DFT results

1. Pt2Au4GaSn5 (P1), close pair: DFT-r2SCAN d_min(Ga–Ga) 3.763 angstrom
2. ScIn2GaN4 (C2/m), (010) surface, 8.0 Å film: AM05 calculated E_gap 0.0 eV
3. tetragonal CoFeMn2 (I-4m2, no. 119): DFT-PBEsol (remark: doubtful) B_0 219 GPa
4. YPdAl5 (P4/mmm), neutral Pd-on-Al antisite (12-fold site), 28-atom cell, from the pure elements: DFT-r2SCAN defect formation enthalpy ΔH_f -1.4 eV
5. cubic Ba2O6ScTi (Fm-3m, no. 225): vdW-DF-cx (remark: doubtful) volume 14 A^3/atom
6. rhombohedral Mo2TaW2 (R-3m, no. 166): r2SCAN+SOC enthalpy of formation -0.1 eV atom⁻¹
7. cubic AlCa2O6Ru (Fm-3m, no. 225): DFT (LDA) (remark: not the ground state; doubtful) enthalpy of formation -2.7 eV atom⁻¹
8. tetragonal Fe5MnNi4 (P4mm, no. 99), (110) surface, thickness t = 6.9 Å: DFT-HSE06 net magnetization 2.3 μB/atom
9. hexagonal BiNaSr (P-62m, no. 189), (10-10) surface, thickness t = 21.6 Å: DFT-r2SCAN surface energy 0.6 J m⁻²
10. hexagonal AsAuN2Ti4 (P-6m2, no. 187), (11-20) surface, thickness t = 7.7 Å: DFT-PBEsol vacuum work function 3.7 eV
11. rhombohedral CGe8Sn (R3m, no. 160), (11-20) surface, thickness t = 3.9 Å: DFT-HSE06 (remark: doubtful) E_vac − E_CBM 4.3 eV
12. Ga2Al3AsSb4 (P1), Si substituting for Sb (site 2 of 4), 1 in 12: DFT-HSE06 calculated largest energy gap near the Fermi level 1.111 eV, calculated gap between the highest occupied and lowest unoccupied levels 0.000 eV
13. tetragonal AgRh5Se8 (I-4m2, no. 119): rev-vdW-DF2 electronic density of states near the Fermi level (within about 0.4 eV) 0.553 states/eV per atom
14. tetragonal Au2CuTi (P4/mmm, no. 123), Hg_Au center, 1-in-16 replacement: DFT-PBEsol electronic density of states near the Fermi level (within about 0.4 eV) 0.702 states/eV per atom, spin polarization ratio near the Fermi energy 2.27 %, net magnetic moment of the simulation cell (spin only) 4.508 μ_B, largest local magnetic moment (spin contribution) 0.481 μ_B
15. cubic AlIrLiTa (F-43m, no. 216), neutral V_Ir center, supercell size: 32 atoms: DFT (LDA) (remark: doubtful) net magnetic moment of the simulation cell (spin only) 0.002 μ_B, largest local magnetic moment (spin contribution) 0.000 μ_B
16. Mn2Fe2Co3 (Imm2): DFT-r2SCAN electronic density of states near the Fermi level (within about 0.2 eV) 0.906 states/eV per atom, spin polarization ratio near the Fermi energy -9.58 %, largest local magnetic moment (spin contribution) 2.837 μ_B
17. orthorhombic Fe5Ga (Cmmm, no. 65): DFT-PBEsol net magnetization 1.8 μB/atom
18. La2YLuO6 (P21/c), neutral Lu-on-Y antisite, 40-atom cell, from the pure elements: SevenNet-l3i5 (machine-learned potential) defect formation enthalpy ΔH_f -0.5 eV
19. tetragonal CuNbPd6 (P4/mmm, no. 123), neutral Cu_Nb center, supercell size: 32 atoms: DFT-PBEsol electronic density of states near the Fermi level (within about 0.4 eV) 0.894 states/eV per atom
20. HfS2, atomically thin sheet: DFT-HSE06 calculated largest energy gap near the Fermi level 1.884 eV, calculated gap between the highest occupied and lowest unoccupied levels 1.884 eV
21. orthorhombic Au4Pd3 (Immm, no. 71), (010) surface, thickness t = 3.9 Å: MS0 (remark: doubtful) vacuum work function 5.2 eV
22. rhombohedral Cr2O6ScV (R3, no. 146), Zn_Cr center (site 1 of 2), 1-in-8 replacement: DFT-r2SCAN net magnetic moment of the simulation cell (spin only) 14 μ_B, largest local magnetic moment (spin contribution) 2.539 μ_B
23. Ti2Mo2SeTe7 (P3m1), P substituting for Te (site 2 of 7), 1 in 21: PET-OMat-S (machine-learned potential) (remark: doubtful: it includes the strain energy of another functional's geometry) substitution energy 0.3 eV
24. tetragonal Pt4Sb4Zr3 (I-42m, no. 121), neutral Zr_Sb center (4-fold site), supercell size: 33 atoms: DFT-r2SCAN mean outward displacement of first-shell atoms from the defect site -0.094 angstrom, maximum host-atom displacement Δr_max 0.173 angstrom
25. 6R-S2Ta (R3m, no. 160), Sn_Ta center (site 2 of 2), 1-in-8 replacement: PET-MAD-S 1.6 (machine-learned potential) (remark: doubtful: it includes the strain energy of another functional's geometry) substitution energy 3.6 eV
26. TaW4Ir5 (P4/mmm), neutral W vacancy (site 2 of 2), 40-atom cell, from the pure elements: r2SCAN+SOC defect formation enthalpy ΔH_f 3.0 eV
27. tetragonal Au4CoMg6Ni (I4/mmm, no. 139): DFT-r2SCAN calculated E_gap 0.0 eV
28. monoclinic Ca5MnSe6 (C2/m, no. 12), neutral Mn_i center, supercell size: 36 atoms: DFT-PBEsol net magnetic moment of the simulation cell (spin only) 18 μ_B, largest local magnetic moment (spin contribution) 4.405 μ_B
29. rhombohedral CaO8Ti4 (R-3m, no. 166), neutral V_Ti center (site 1 of 2), supercell size: 26 atoms: SCAN+rVV10 electronic density of states near the Fermi level (within about 0.4 eV) 0.537 states/eV per atom
30. cubic Br6CrCs2K (Fm-3m, no. 225): DFT-r2SCAN largest local magnetic moment (spin contribution) 2.949 μ_B
31. tetragonal Al2Fe5Ga (I4/mmm, no. 139), neutral Al_Ga center, 32-atom cell, μ_i = μ_i(pure element): optB88-vdW (remark: doubtful: it includes the strain energy of another functional's geometry) defect formation enthalpy ΔH_f -0.7 eV
32. tetragonal BGa2Ru2Y (P4/mmm, no. 123), Au_Ru center, 1-in-8 replacement: DFT-HSE06 (remark: doubtful: it includes the strain energy of another functional's geometry) substitution energy 2.1 eV